Q: What does PBE0@PBE give for SrCaZr2O6 (strontium calcium zirconium oxide) (space group Imm2) (at 10 GPa)?
A: The computed smallest direct gap is 6.504 eV.

Q: What does HSE06 give for ordered W0.75Mo0.25O3 (space group Pmm2) (+3% uniaxial strain along [010], other dimensions held)?
A: The computed smallest direct gap is 1.387 eV.

Q: What does HSE06@PBE give for a sheet of HfZrSe4 (+2.4% biaxial strain in its plane)?
A: The computed smallest direct gap is 1.598 eV.

Task: estimate the PBEsol result for GaAl2BAs4 (space group P3m1) (remark: doubtful: the gap is so narrow that the bands may be crossed or inverted).
Answer: computed smallest direct gap 0.052 eV